Computed values

the gas-phase dissociative ionization e⁻ + GaCl2(NH2) → GaCl(NH2) + Cl⁺ + 2 e⁻ was studied in PBE0-D3(BJ)//ωB97X-D3(BJ) (remark: not checked against measurements), where its thermodynamic threshold energy at 0 K equals 17.26 eV.
Within HSE06-D3(BJ)//r2SCAN+rVV10, the reaction O-H* + WCl5 → O-WCl4* + HCl (first ligand exchange) on hydroxylated alpha-Al2O3 (0001) surface with 15.3 bridging OH groups per square nanometre (surface supercell of 1.37 nm²) (remark: r2SCAN+rVV10 missed its lab check on barriers; the saddle covers only part of the step) is found to have a forward reaction barrier from the adsorbed state of 0.16 eV, a relative energy of the transition state (zero = separated reactants) of -1.62 eV and an overall energy barrier including desorption (largest rise from any state to a later one) of 0.83 eV.
Within CCSD(T)//ωB97X-D3(BJ), the gas-phase dissociative electron attachment e⁻ + SnH3Me → SnH3⁻ + CH3 (remark: not checked against measurements) is found to have a thermodynamic threshold energy at 0 K of 1.04 eV.
The reaction ZrI3* + F* + SiI4(g) → ZrI4* + SiFI3(g) at a top Zr atom (originally bonded to 6 F) on (100) face of β-ZrF4 (cell area 1.54 nm²) was studied in rev-vdW-DF2//r2SCAN+rVV10 (remark: not checked against measurements), where its ligand uptake energy (negative = exothermic) equals 0.25 eV.
A surface Ti atom (bonded to 8 Si, and to C and Co of the adsorbate; level with the adsorbate-free surface's top heavy atom) beside reacted CoCp(CO)2 (split into C5H5Co (on Si and Ti), CO (on Ti) and CO (on Si and Ti)) on bare TiSi2 (001) substrate (C54 phase) (0.64 nm⁻² coverage) was studied in RPBE ΔSCF on r2SCAN+rVV10 geometries (remark: its lab check passed, but had no case like this; the thin slab distorts; the surface is metastable, as it has a lower form; its calibration, in a metal, may not carry over; other products may be lower), where its Ti 2p3/2 core-level binding energy relative to EF (calibrated against one experimental peak) equals 453.66 eV.
Within a collision-limit estimate on r2SCAN-D4//PBE0-D3(BJ), the gas-phase reaction BMe2(NEt2) → BMe(NEt2) + Me (remark: not checked against measurements) is found to have a log10 of an upper bound on the high-pressure rate constant in s⁻¹ at 200 °C of -24.4, a log10 of an upper bound on the high-pressure rate constant in s⁻¹ at 300 °C of -16.8 and a log10 of an upper bound on the high-pressure rate constant in s⁻¹ at 400 °C of -11.5.
Within DD-PBE0, O vacancy in amorphous In–Ga–Zn–O with a cation ratio In:Ga:Zn of 3:1:1 (site average) (remark: a learned potential made the glass; not checked against measurements; leaves out sites that trap nothing, so probably too deep for the whole film; some of its traps are shallow in r2SCAN, and may ionise in a larger cell) is found to have a transition level ε(2+/0) measured down from the CBM of 0.02 eV, an energy separation EC − ET for the +2/0 transition, each charge state having made any downhill hop of -0.16 eV and an EC − ε(+2/0), both charge states at one site of 0.09 eV.
Within r²SCAN, an O atom (bonded to 3 In and 1 Zn; 3.33 Å from the defect) at an O vacancy (charge 0; the missing O was bonded to 3 In and 1 Ga; nearest metals In at 1.8 Å, In at 2.0 Å, In at 2.2 Å, Ga at 2.4 Å and Ga at 3.3 Å) in amorphous InGaZnO4 (remark: such values missed their lab check; a learned potential made the glass) is found to have a C_Q(¹⁷O) of -2.59 MHz and an EFG tensor asymmetry of 0.44.